Calculated properties

HSE06 run on C_i near the a-HfO2/a-InGaZn4O7 interface, 4.5 Å into the amorphous InGaZn4O7 from interface 2, bonded to 3 O at charge +4, bonded to 1 Ga + 2 O at charge +2 (remark: one site in one model; one charge is only metastable; the glass itself may hold the carrier; includes a wider rearrangement of the stack; the defect moves or rebonds away from this site; not converged with the cell's size; this method missed its lab check) finished: transition level above valence band of amorphous InGaZn4O7 (+4/+3) = 2.64 eV, transition level below conduction band of amorphous InGaZn4O7 (+4/+3) = -0.16 eV, transition level above valence band of amorphous HfO2 (+4/+3) = 2.67 eV, transition level below conduction band of amorphous HfO2 (+4/+3) = 2.89 eV
HISS run on C_i near the a-Al2O3/a-InGaZn4O7 interface, 5.7 Å into the amorphous InGaZn4O7 from interface 2, bonded to 3 O at charge +4, bonded to 1 In + 2 O at charge +2 (remark: one site in one model; the glass itself may hold the carrier; includes a wider rearrangement of the stack; not converged with the cell's size; an unsure charge correction; its depth differs with its charge; the same calculation in HSE06 missed its lab check) finished: transition level above valence band of amorphous InGaZn4O7 (+4/+2) = 3.07 eV